1. LiInSe2 in P3m1: r²SCAN mean electron effective mass 0.14 m_e
2. InAlSb2 in P3m1, at the lattice parameters of GaAlSb2: r²SCAN mean electron effective mass 0.38 m_e
3. SrSc2TiO6 in R32: AM05 mean electron effective mass 1.09 m_e
4. CsSrCl3 in Cmcm: PBEsol (remark: doubtful) mean electron effective mass 0.41 m_e
5. PbCdF4 in P4/mmm: PW91 mean electron effective mass 0.50 m_e
6. CaSnO2 in P4mm: PBEsol+D3(BJ) (remark: doubtful: it relaxed to a cell whose proportions differ from the given one's by over 8%) mean electron effective mass 0.61 m_e
7. ZnCdGeSiO6 in R3, under uniaxial strain of +3% in the [0001] direction: PBEsol mean electron effective mass 0.25 m_e
8. Li2TaNbSe6 in R3: PBE mean electron effective mass 0.80 m_e
9. AlGaAs2 in P3m1: PBEsol mean electron effective mass 0.07 m_e
10. Sc3Ga2N5 in C2/m: WC mean electron effective mass 0.47 m_e
11. NbOCl3 in P-42_1m, under uniaxial strain of +1.2% in the [100] direction: r²SCAN+D3(BJ) (remark: doubtful: the differences between the cells may be largely numerical noise or rounding) mean electron effective mass 6.96 m_e
12. CdHgSTe in Pmm2: r²SCAN (remark: doubtful: the gap is so narrow that the bands may be inverted) mean electron effective mass 0.03 m_e
13. Sr2PbTiO6 in P4mm: PBEsol mean electron effective mass 0.30 m_e
14. Sc2GaN3 in P-3m1: LDA mean electron effective mass 0.38 m_e
15. BaMgMoWO8 in I-4: BLYP mean electron effective mass 1.61 m_e
16. ZrPtGe in F-43m: SCAN mean electron effective mass 1.16 m_e
17. MgZn3O4 in Pmm2, (001) biaxial strain, ε∥ = +1.5%, ε⊥ = 0: BLYP+D3 mean electron effective mass 0.21 m_e
18. ilmenite MgSnO3: LDA mean electron effective mass 0.30 m_e
19. Hf3ZrO8 in P1, -0.75% biaxial strain parallel to (001): SCAN mean electron effective mass 1.77 m_e
20. SnSi7C8 in Cm: LDA (remark: doubtful) mean electron effective mass 0.35 m_e
21. alpha-MgCl2 in R-3m: r²SCAN mean electron effective mass 0.38 m_e
22. BN in Fmm2, under uniaxial strain of -2.4% in the [100] direction: r²SCAN+rVV10 mean electron effective mass 0.45 m_e
23. HgZn4S3Se2 in R3m: PBEsol mean electron effective mass 0.10 m_e
24. ScAlO3 perovskite in Pnma, +1.5% uniaxial strain along [001]: PBEsol (remark: doubtful: the differences between the cells may be largely numerical noise or rounding) mean electron effective mass 2.80 m_e
25. BaSrTi2O6 in Fm-3m, +1% biaxial strain in the (001) plane: GLLB-SC mean electron effective mass 0.77 m_e
26. cubic perovskite CaZrO3, 3 GPa: PBEsol mean electron effective mass 0.50 m_e
27. Mg2TaSb3O12 in Cmm2: PBEsol mean electron effective mass 0.40 m_e
28. cubic BaZrO3 in Pm-3m, +2.25% uniaxial strain along [001]: mBJ mean electron effective mass 0.61 m_e
29. spinel CoRh2O4, +2% biaxial strain parallel to (001): r²SCAN mean electron effective mass 0.55 m_e
30. Na2S in P4_2/mnm: rev-vdW-DF2 mean electron effective mass 0.30 m_e
31. scheelite-type HfGeO4: RPBE mean electron effective mass 0.72 m_e
32. KHgBr3 in R3c: PBE mean electron effective mass 0.36 m_e